DFT-r2SCAN run on tetragonal Cu3 Zr4 (I4/mmm, no. 139) finished: Fermi-level DOS projected onto Zr 4d orbitals (per eV per Zr atom) = 0.78, Fermi-level DOS projected onto Cu 3d orbitals (per eV per Cu atom) = 0.090
DFT-r2SCAN run on tetragonal Ge2 Nb2 Zr1 (P4/mbm, no. 127) finished: maximum ρλ over the transport axes = 35.5 ×10⁻¹⁶ Ω m²
DFT-r2SCAN run on tetragonal B24 La1 Y3 (P4/mmm, no. 123) finished: cell volume per atom = 9.9 Å³ per atom
DFT-r2SCAN run on cubic Fe1 Ge1 V6 (Pm-3, no. 200) finished: elastic constant C11 = 340 GPa, elastic constant C12 = 109 GPa, elastic constant C44 = 83.0 GPa